tetragonal Cd2Rh (space group No. 123), neutral Rh antisite on the Cd site (Rh(Cd)), under -0.8% of biaxial strain in the (001) plane, 24-atom cell, Cd-rich by DFT-LDA (remark: doubtful: it includes the strain energy of another functional's geometry) → energy of formation 2.32 eV
monoclinic ordered Ge0.5Si2.5N4 (space group No. 6), neutral N vacancy (V(N)) (site 5 of 8), 28-atom cell, from the pure elements by PET-OMat-S (machine-learned potential) → energy of formation 4.95 eV
hexagonal Al3ScC3 (space group No. 194), neutral Al vacancy (V(Al)) (4-fold site), 42-atom cell, from the pure elements by PET-OMat-S (machine-learned potential) → energy of formation 5.05 eV
orthorhombic Zn2MgO3 (space group No. 36), neutral O vacancy (V(O)) (site 3 of 3), 24-atom cell, from the pure elements by DFT (PBEsol) (remark: doubtful: it includes the strain energy of another functional's geometry) → energy of formation 4.53 eV
3C-SiC, neutral H at an interstitial site (H(i)), 54-atom cell, C-rich by optB88-vdW (remark: doubtful: it includes the strain energy of another functional's geometry) → energy of formation 2.90 eV
trigonal ordered In0.5Ga0.125Sc0.375N (space group No. 156), neutral N vacancy (V(N)) (site 7 of 8), 48-atom cell, from the pure elements by rev-vdW-DF2 (remark: doubtful: it includes the strain energy of another functional's geometry) → energy of formation 4.49 eV
KAg3Se2 (space group C2/m), neutral Se vacancy (site 2 of 2), 36-atom cell, from the pure elements by rSCAN (remark: doubtful: it includes the strain energy of another functional's geometry) → energy of formation 1.90 eV
rhombohedral Cu3ScSe3 (space group No. 148), neutral Sc vacancy (V(Sc)), 28-atom cell, from the pure elements by LAK (remark: doubtful: it includes the strain energy of another functional's geometry) → energy of formation 3.82 eV